{"compound": "Ti2CN", "space_group": "I41/amd", "system": "Mo diffusing interstitially, ordered alloy", "method": "RPBE on r2SCAN geometries", "remark": "not checked against measurements", "Em in the (001) plane [eV]": 1.10, "migration barrier in all three dimensions [eV]": 1.23, "formation energy of the highest transition state for Mo migration, referenced to bulk Mo [eV]": 10.33}
{"compound": "hcp Ru", "space_group": "P63/mmc", "system": "Cu migration by the vacancy mechanism, path: the lowest for long-range travel, on Ru's site, paired with a vacancy of Ru", "method": "r2SCAN", "diffusion energy barrier [eV]": 2.05}
{"compound": "WN", "space_group": "Pm-3m", "system": "Si diffusing interstitially", "method": "r2SCAN", "remark": "not checked against measurements; a structure wasn't relaxed in its final electronic state", "migration barrier in all three dimensions [eV]": 7.11, "formation energy of the highest transition state for Si migration, referenced to bulk Si [eV]": 6.49}
{"compound": "TiC", "space_group": "Fm-3m", "system": "Si diffusing interstitially", "method": "optB86b-vdW on r2SCAN geometries", "remark": "not checked against measurements", "migration barrier in all three dimensions [eV]": 2.58, "formation energy of the highest transition state for Si migration, referenced to bulk Si [eV]": 7.90}
{"compound": "diffusion of the Al self-interstitial along the coincidence interface of NiAl(110) with two sheets of graphene", "system": "supercell with 9:20 surface unit cells, rotation angle 30°, in-plane strains in graphene of 0.8% and -1.2%", "method": "r2SCAN+rVV10", "remark": "the same calculation in r2SCAN missed its lab check; an idealized interface", "migration barrier along [001] [eV]": 0.72, "migration barrier along [1-10] [eV]": 0.85}
{"compound": "Ti", "space_group": "P63/mmc", "system": "Co diffusion by exchange with a vacancy, substitutional on the Ti site, paired with V_Ti", "method": "optB86b-vdW on r2SCAN geometries", "remark": "not checked against measurements; a lower path may be missing", "Em in the (001) plane [eV]": 0.75, "upper bound on the migration barrier for three-dimensional diffusion [eV]": 0.75, "energy of the highest solute–vacancy exchange transition state above the lowest-energy solute–vacancy pair [eV]": 0.75}
{"compound": "Zr2Si", "space_group": "I4/mcm", "system": "Zr on Si's site paired with one Si vacancy", "method": "RPBE", "remark": "the same calculation in r2SCAN missed its lab check on diffusion in compounds; a lower path may exist", "migration barrier perpendicular to the c axis [eV]": 4.94, "activation energy for diffusion in the basal plane (formation + migration), stoichiometric crystal at 300 °C [eV]": 9.94}
{"compound": "bixbyite In2O3", "space_group": "Ia-3", "system": "K diffusing interstitially, path: the lowest for long-range travel, charge +1", "method": "r2SCAN", "remark": "not checked against measurements", "diffusion energy barrier [eV]": 1.85}